* Ga3As2Sb in P31m, (10-10) surface, 18.5 Å film: LDA electron affinity 4.47 eV
* TiRhAs in F-43m, (110) surface, 6.2 Å film: HSE06 electron affinity 3.85 eV
* TlAuI6 in C2/m, (110) surface, 12.9 Å film: vdW-DF2 electron affinity 5.17 eV
* WMoS2Se2 in P2/m, no. 10, two-dimensional crystal, number of layers: 1: HISS+SOC (remark: doubtful) electron affinity 4.29 eV
* BaSrZr2O6 in I-42m, no. 121, (100) surface plane, 11.6 Å thick film: TPSS electron affinity 2.14 eV
* zirconium fluoride in P2_1/c, no. 14, (001) surface plane, 11.5 Å thick film: sX-LDA electron affinity 5.28 eV
* VTeI in P2_1/m, no. 11, two-dimensional crystal, number of layers: 1: rSCAN electron affinity 4.56 eV
* MgSi2O5 in Cmcm, no. 63, (001) surface plane, 14.4 Å thick film: HSE06 electron affinity 3.18 eV
* Fr5HF4 in I4/m, no. 87, (100) surface plane, 9.7 Å thick film: PBEsol electron affinity 0.83 eV
* HgBr2 in P-3m1, sheet, 2 layers: mBEEF electron affinity 5.17 eV
* Ge4S2SeTe in P21/m, (010) surface, 9.8 Å film: PBEsol electron affinity 4.12 eV
* CdI2-type silicon disulfide in P-3m1, no. 164, two-dimensional crystal, number of layers: 1: r2SCAN+D3(BJ) electron affinity 4.96 eV
* ScInSe2 in R-3m, no. 166, (11-20) surface plane, 7.7 Å thick film: HSE06 electron affinity 3.44 eV
* AgTlS in Pnma, no. 62, (010) surface plane, 6.5 Å thick film: r2SCAN electron affinity 3.78 eV
* HZO in I4_1/amd, no. 141, (110) surface plane, 7.1 Å thick film: r2SCAN electron affinity 1.83 eV
* MnPt2Se6 in C2/m, sheet, 1 layer: r2SCAN electron affinity 4.86 eV
* Cu2CrS4 in P-42m, sheet, 3 layers: mTASK electron affinity 5.02 eV
* strontium peroxide, (100)-cut slab, ca. 10 Å thick, outermost oxygen exchanged for selenium: HISS electron affinity 2.87 eV
* yttrium zirconate in C2/m, no. 12, (010) surface plane, 4.7 Å thick film: HSE06 electron affinity 1.53 eV
* iron(II) sulfate in Pmn2_1, no. 31, (100) surface plane, 11.9 Å thick film: HISS (remark: not the ground state) electron affinity 2.47 eV
* SrGeN2 in P21/c, (001) surface, 5.2 Å film: LDA electron affinity 2.24 eV
* GaAlBi2 in I-42d, (110) surface, 9.0 Å film: PBEsol electron affinity 3.84 eV
* wurtsalt ZnZrN2 in P3m1, (11-20) surface, 6.5 Å film: PBEsol electron affinity 2.35 eV
* Rb2CuVS4 in Fddd, no. 70, (010) surface plane, 6.6 Å thick film: HSE06 electron affinity 2.54 eV